Compound & Space group & Case & Theory & Remark & Result & expt. \\
\hline
orthorhombic In$_{4}$PNSb$_{2}$ & Amm2 & - & PET-MAD-S 1.6 (machine-learned potential) & - & volume 26.9 Å³/atom & - \\
orthorhombic MgSe$_{2}$ & Pnnm & using the MgTe$_{2}$ cell parameters & HSE06 hybrid DFT & without LO-TO splitting & top optical phonon 252 cm-1 & - \\
Ir2NiPt2 & R-3m & - & r2SCAN meta-GGA & - & density 19.59 g/cm³; mean distance to the nearest neighbour 2.629 Å; lattice constant a 2.731 Å; lattice constant c 32.81 Å; mean distance from the Pt site to its 12 nearest neighbours 2.719 Å & - \\
La2AgCuSi2 & P-6m2 & - & DFT (PBEsol) & - & bulk modulus 86 GPa & - \\
ZrAuCd2 & P4/mmm & - & SCAN & - & energy of formation -0.32 eV/atom & - \\
monoclinic CoTlSi & P2$_{1}$/m & - & DFT (PBEsol) & - & elastic Debye temperature 244.8 K & - \\
cubic NaK$_{3}$ZrSe$_{4}$ & P$\bar{4}$3m & - & PET-OMat-S+D3(BJ) (machine-learned potential) & - & shear modulus (Hill average) 1.87 GPa; Young's modulus (Hill average) 5.34 GPa; elastic constant C11 22.23 GPa; elastic constant C12 7.19 GPa; elastic constant C44 0.33 GPa; Poisson's ratio (Hill average) 0.427 & - \\
Ni2PtAl3 & Cmmm & - & optB86b-vdW & - & density of states within about 0.2 eV of the Fermi level 0.393 states/eV per atom & - \\
orthorhombic ScNiRh$_{2}$B$_{2}$ & Cccm & - & PET-OMat-S (machine-learned potential) & - & volume 12.1 Å³/atom & - \\
orthorhombic InAlO$_{3}$ & Cmc2$_{1}$ & - & r²SCAN+D3(BJ) & - & lattice constant a 3.204 Å; lattice constant b 14.84 Å; lattice constant c 5.082 Å; density 5.217 g/cm³; mean distance to the nearest neighbour 1.841 Å; mean distance from Al to its 4 nearest neighbours 1.787 Å & - \\
monoclinic Mg$_{2}$Cd$_{2}$STe$_{3}$ & Cm & at 1 GPa & HSEsol & - & theoretical band gap 2.11 eV & - \\
monoclinic Ca$_{2}$MgN$_{2}$ & C2/m & (001) biaxial strain, ε = +0.5% & DFT (PBEsol) & - & theoretical band gap 0.15 eV & - \\
Cd2SeS & P-4m2 & 4 + 4 superlattice & DFT (PBEsol) & - & volume 26.4 Å³/atom & - \\
rhombohedral NiCoO$_{2}$ & R$\bar{3}$m & (0001) biaxial strain, ε = +2.4% & r2SCAN meta-GGA & - & lowest optical phonon at the zone centre (negative if imaginary) 195.5 cm⁻¹ & - \\
monoclinic Zn$_{2}$GeSiN$_{4}$ & Pm & - & PET-OMAD-S (machine-learned potential) & - & lowest optical phonon at the zone centre (negative if imaginary) 105.4 cm⁻¹ & - \\
NaAgF2 & P21/m & - & SOGGA & - & volume 13.2 Å³/atom & - \\
tetragonal MgPt$_{6}$Al & P4/mmm & - & OFR2 & - & density of states within about 0.2 eV of the Fermi level 0.704 states/eV per atom & - \\
LaAg5 & P6/mmm & - & PET-OMat-S (machine-learned potential) & - & bulk modulus 68 GPa & - \\
V2MoCu & P4/mmm & - & MACE-MPA-0 (machine-learned potential) & - & bulk modulus 183 GPa & - \\
rhombohedral InVO$_{2}$ & R$\bar{3}$m & applied [0001]–[1$\bar{1}$00] shear of +1.5% & optB88-vdW+U & - & density of states within about 0.2 eV of the Fermi level 0.095 states/eV per atom; spin polarisation near the Fermi level -1.12 %; largest spin moment on one atom 1.881 μB & - \\
orthorhombic Al$_{3}$As$_{2}$Sb & Cmc2$_{1}$ & - & DFT-LDA & doubtful: it includes the strain energy of another functional's geometry & energy of formation -0.37 eV/atom & - \\
GaAl6Sb7 & R3m & - & vdW-DF3-opt2 & - & energy of formation -0.18 eV/atom & - \\
monoclinic YClIBr & C2 & - & r²SCAN+D3(BJ) & - & mean electron mass 1.42 m_e & - \\
trigonal In$_{2}$Ga$_{5}$AlN$_{8}$ & P3m1 & - & DFT-LDA & doubtful: it includes the strain energy of another functional's geometry & energy of formation -0.85 eV/atom & - \\
trigonal elemental selenium & P3$_{1}$21 & at 6 GPa & HSE12 & - & theoretical band gap 1.01 eV & Se (grey (trigonal), P3121) at ambient pressure: band gap 1.8 eV \\
tetragonal Hf$_{4}$CB$_{3}$ & P4/mmm & - & DFT (PBEsol) & - & phonon-limited resistivity at 300 K 9.2 μΩ cm & - \\
AuCu3Zn4 & P4/mmm & - & r2SCAN meta-GGA & - & energy of formation -0.13 eV/atom & - \\
orthorhombic HfTa$_{3}$Si$_{2}$ & Fmm2 & - & r2SCAN meta-GGA & - & volume 16.5 Å³/atom & - \\
MoSi2-type Ti2Pd & I4/mmm & - & DFT (PBEsol) & - & energy of formation -0.47 eV/atom & - \\
orthorhombic MgHg$_{3}$Se$_{3}$Te & Pmm2 & - & DFT (PBEsol) & - & lowest optical phonon at the zone centre (negative if imaginary) 15.38 cm⁻¹ & - \\
rhombohedral CsInBr$_{2}$ & R$\bar{3}$m & (0001) biaxial strain, ε = +1.5% & r2SCAN meta-GGA & - & lowest optical phonon at the zone centre (negative if imaginary) 19.12 cm⁻¹; mean electronic relative permittivity 3.419; long-wavelength refractive index (mean over directions) 1.849; birefringence (extraordinary less ordinary index) -0.105 & - \\
tetragonal HfZrGe$_{2}$As$_{2}$ & P4mm & - & r2SCAN meta-GGA & - & phonon-limited resistivity at 300 K 20.7 μΩ cm & - \\